Computed values

We ran PBEsol on VPdAu(110) surface in #107 (thickness t = 5.8 Å) and found that its mean distance to the closest neighbouring atom is 2.585 Å, its film thickness measured between the outermost atomic centers is 4.099 Å and its minimum interatomic distance is 2.463 Å.
When a neutral V vacancy (site 5 of 5) in V14MoIr in P4/mmm (32-atom cell, from the pure elements) is calculated with SOGGA (remark: doubtful: it includes the strain energy of another functional's geometry), the E_form is 3.35 eV.
When Cs₂SrMnBr₆(101̄0) surface in #164 (thickness t = 6.7 Å) is calculated with r²SCAN, the magnetic moment per atom is 0.50 μB per atom.
We ran PBEsol on MnFeHfSi₂(100) surface in #119 (thickness t = 3.7 Å) and found that its work function φ is 4.49 eV.
We ran HSE06 on a neutral missing lithium atom (VLi) in Li₂InAlSe₄ in #121 (cell size N_atoms = 40) and found that its calculated widest band gap in the vicinity of the Fermi level is 2.091 eV, its calculated electronic gap between occupied and empty levels is 0.000 eV, its net μ_spin per cell is 1 μB and its max. atomic spin moment m_s is 0.134 μB.
When Ti₂TaAl₉(100) surface in #12 (thickness t = 6.8 Å) is calculated with PBEsol, the work function φ is 4.38 eV.
We ran r²SCAN on HfZrMo in #107 and found that its volume per atom is 20.1 Å3/atom.
We ran HSE06 on ScAl₃As₄S₁₆ in #82 and found that its crystal density is 2.552 g/cm^3, its mean distance to the closest neighbouring atom is 2.196 Å, its a-axis lattice constant is 8.257 Å, its lattice constant c is 17.91 Å, its mean bond length at the Sc site for 4-fold coordination is 2.460 Å and its mean bond length at the Al site for 4-fold coordination is 2.271 Å.
We ran PBEsol on a (0001) film of TaNi3 (about 13 Å thick, with Co for the outermost Ni) and found that its density of states within about 0.2 eV of the Fermi energy is 0.838 states/eV per atom, its DOS spin polarization near E_F is -35.88 % and its max. atomic spin moment m_s is 0.304 μB.
We ran r²SCAN on substitutional mercury on the gallium site (HgGa) in YPd₈Ga₄ in #12 (1-in-8 replacement) and found that its density of states within about 0.4 eV of the Fermi energy is 0.382 states/eV per atom.
When MnPdAl₂(110) surface in #123 (thickness t = 8.0 Å) is calculated with PBEsol, the density of states within about 0.2 eV of the Fermi energy is 0.537 states/eV per atom, the DOS spin polarization near E_F is -19.70 % and the max. atomic spin moment m_s is 2.844 μB.
We ran SevenNet-0+D3(BJ) (machine-learned potential) on substitutional aluminum on the gallium site (AlGa) in chalcopyrite AgGaSe₂ (1-in-10 replacement) and found that its energy of substitution is -0.60 eV.